crystal; symmetry; system; method; remark; result
CaZn₂Al₂ intermetallic; P4/nmm; -; r2SCAN; -; "lattice constant a 4.159 Å; lattice constant c 11.11 Å; density 3.887 g/cm³; mean distance to the nearest neighbour 2.669 Å; shortest distance between two atoms 2.498 Å"
zirconium molybdenum nitride ZrMoN; P4/nmm; (100) slab, 8.0 Å thick; PET-OMat-S (machine-learned potential); -; surface energy 2.58 J/m2
(100) AgSbSe₃ surface; C2/m; 13.6 Å thick; LDA; doubtful: it includes the strain energy of another functional's geometry; surface energy 0.34 J/m2
Ni₂Cu₇ intermetallic; P3̄1m; (101̄0) slab, 7.5 Å thick; PBEsol; -; work function 4.45 eV
CrAu₈Ag₂ intermetallic; P1̄; (010) slab, 9.8 Å thick; PBEsol; not the ground state; surface energy 1.29 J/m2
Zr₆CN₄O; C2; -; r2SCAN; -; "transverse speed of sound in a polycrystal 4.521 km/s; elastic Debye temperature 647.6 K"
TeAsCl; -; Cl-site S (S_Cl) in a sheet, substituted fraction x = 1/12; LDA; doubtful; work function 5.48 eV
ordered ScTe₀.₅Se₀.₅; P6₃/mmc; Te-site Cl (Cl_Te), substituted fraction x = 1/8; r2SCAN; -; density of states within about 0.4 eV of the Fermi level 0.506 states/eV per atom
Cd2MnNbO6; C2; -; HSE06; not the ground state; formation energy -1.87 eV/atom
tantalum tungsten vanadium sulfide Ta₂WVS₈; Pmm2; S-site Cl (Cl_S) (next to 1 Ta and 2 V), substituted fraction x = 1/16; HSE06+D3(BJ); -; "net spin moment of the cell 3.003 μB; largest spin moment on one atom 1.446 μB"
K₄CdBi₂ intermetallic; R3̄m; (112̄0) slab, 6.1 Å thick; r2SCAN; -; electron affinity 1.81 eV
BiCuSF₂; Cmcm; -; PBEsol; -; volume 17.4 Å³/atom
Ce2Ni2Sn; Immm; (001) surface, 7.7 Å film; PBEsol; -; surface energy 1.34 J/m2
RhCo₂Ni intermetallic; P4mm; (110) slab, 5.4 Å thick; PBEsol+DMFT; -; "largest lasting moment of a d shell in the paramagnet 1.583 μB; largest instantaneous moment of a d shell 1.879 μB; mass enhancement of the quasiparticles 4.072"
magnesium aluminum boride MgAlB₄; P6/mmm; Mg-site Ag (Ag_Mg), substituted fraction x = 1/4; PBEsol; -; substitution energy 1.92 eV
copper iron iodide CuFeI₄; C2; Fe-site Cd (Cd_Fe), substituted fraction x = 1/6; r2SCAN; -; "lattice constant a 8.803 Å; lattice constant b 11.56 Å; lattice constant c 6.239 Å; mean distance from the doped site to its 4 nearest neighbours 2.799 Å; change in volume per atom 0.623 %"